Computed values

Ac2RuIn(001) surface [Pmmn] by r²SCAN+rVV10 → surface energy σ 0.63 J m⁻²
RePd(11-20) surface [P-6m2] by r²SCAN+rVV10 → surface energy σ 3.09 J m⁻²
IrSi(10-11) surface [P6_3/mmc] by PBE (remark: perhaps lowered by a distortion) → surface energy σ 1.50 J m⁻²
MoCoP(012) surface [Pnma] by r2SCAN → surface energy σ 2.36 J m⁻²
CsTaNbS4(010) surface [Cmm2], a different cut by r2SCAN → surface energy σ 0.61 J m⁻²
Ca2NiCu [Fm-3m], (111) surface, no spin by r2SCAN → surface energy σ 0.50 J m⁻²
CaAuPb [P-6m2], (10-13) surface by r2SCAN → surface energy σ 0.68 J m⁻²
Mg2BeCl6 [P-31m], (2-1-11) surface by r²SCAN+rVV10 → surface energy σ 0.18 J m⁻²
TlCu2S2(001) surface [I4/mmm], a different cut by PBE → surface energy σ 0.30 J m⁻²
3C-SiC(100) surface by r²SCAN+rVV10 (remark: may be polar) → surface energy σ 3.78 J m⁻² [measured: SiC (phase not stated): mean surface energy 2.8 J/m² (ceramic)]
Sc3BTe [Pm-3m], (110) surface by r²SCAN+rVV10 → surface energy σ 1.41 J m⁻²
KBaPt3Sb3(0001) surface [P-6], a different cut by r²SCAN+rVV10 (remark: perhaps lowered by a distortion) → surface energy σ 0.66 J m⁻²